First-principles data

crystal; symmetry; case; method; remark; result
Cd2 Hg1 S2 Se1; P3m1, trigonal; under +4.5% shear between [0001] and [11-20]; DFT (PBEsol); -; "elastic strain energy 2.254 meV per atom; τ_shear 0.617 GPa"
CoNi2Si6; I4/mmm; +0.5% biaxial strain in the (110) plane; SevenNet-l3i5 (machine-learned potential); -; "elastic strain energy 0.200 meV per atom; avg. in-plane stress (+ = tension) 0.493 GPa"
B3 AlSb; -; -2% axial strain in the [111] direction; DFT (LDA); -; "elastic strain energy 3.370 meV per atom; uniaxial tensile stress (negative in compression) -1.907 GPa"
Al1 Se2 Ta1 Te2; -; 2D form, uniaxial Δa/a_0 = +3% at fixed transverse dimensions, with a the shortest lattice vector; SevenNet-l3i5 (machine-learned potential); doubtful: it relaxed to a cell whose proportions differ from the given one's by over 8%; "elastic strain energy 3.962 meV per atom; in-plane uniaxial stress (+ tensile, − compressive) 1.004 N/m"
Br3 Cl3 Cs2 Pb2; R-3m, rhombohedral; +1% biaxial strain parallel to (0001); DFT (PBEsol); -; "elastic strain energy 0.433 meV per atom; avg. in-plane stress (+ = tension) 0.220 GPa"
ordered Na0.5Li0.5S; P3m1, trigonal; +1% biaxial strain parallel to (0001); PET-OMat-S (machine-learned potential); -; "elastic strain energy 0.910 meV per atom; avg. in-plane stress (+ = tension) 0.703 GPa"
O4 Sn1 Ti1; Pnc2, orthorhombic; -2.4% [010] uniaxial strain, lateral dimensions fixed; rigid-ion Morse (force field); -; "elastic strain energy 6.527 meV per atom; uniaxial tensile stress (negative in compression) -7.955 GPa"
ordered W0.5Mo0.5Se2; P-6m2, hexagonal; +1.5% biaxial strain parallel to (0001); PBE+D3(BJ); -; "elastic strain energy 5.769 meV per atom; avg. in-plane stress (+ = tension) 3.234 GPa"
ordered WS0.75Se1.25; P3m1, trigonal; -2% biaxial strain parallel to (0001); GFN1-xTB (tight binding); -; "elastic strain energy 10.18 meV per atom; avg. in-plane stress (+ = tension) -4.666 GPa"
ordered TiSi0.5Ge0.5; Pmmm, orthorhombic; -1.5% biaxial strain parallel to (001); PET-OMAD-S (machine-learned potential); -; "elastic strain energy 5.075 meV per atom; avg. in-plane stress (+ = tension) -3.486 GPa"
Hf1 O8 Ti2 Zr1; C222, orthorhombic; -0.8% axial strain in the [001] direction; DFT (PBEsol); -; "elastic strain energy 0.369 meV per atom; uniaxial tensile stress (negative in compression) -1.103 GPa"
Ba2 Hg3 O14 Pd7; C2/m, monoclinic; +2.4% [001] uniaxial strain, lateral dimensions fixed; PET-OMAD-S (machine-learned potential); -; "elastic strain energy 5.774 meV per atom; uniaxial tensile stress (negative in compression) 5.478 GPa"